DFT results

HISS gives the Ga–Zn complex (Ga_Si–Zn_Si) in diamond cubic Si (net spin 1 μB at charge 0 and 0 μB at charge -1) (remark: such values missed their lab check) a vertical emission energy if radiative (electron capture at charge 0) of 0.93 eV, a vertical photoionization energy (electron release from charge -1) of 1.21 eV, a vertical emission energy if radiative (hole capture at charge -1) of 0.21 eV and a vertical photoionization energy (hole release from charge 0) of 0.49 eV.
DD-r2SCAN gives W substituting for Hf in ferroelectric orthorhombic HfO2 (net spin 0 μB at charge +2 and 1 μB at charge +1) (remark: such values missed their lab check) a vertical emission energy if radiative (electron capture at charge +2) of 2.55 eV, a vertical photoionization energy (electron release from charge +1) of 4.58 eV, a vertical emission energy if radiative (hole capture at charge +1) of 2.29 eV and a vertical photoionization energy (hole release from charge +2) of 4.32 eV.
HSE06 gives As substituting for O in monoclinic ZrO2 (on the O site with 3 Zr neighbours at a mean 2.09 Å, net spin 0 μB at charge +3 and 1 μB at charge +2, in a metastable form at charge +3) (remark: it has rearranged away from the named sites; one charge is never the lowest (negative U); such energies were too low in their lab check) a vertical emission energy if radiative (electron capture at charge +3) of 0.99 eV and a vertical photoionization energy (electron release from charge +2) of 3.97 eV.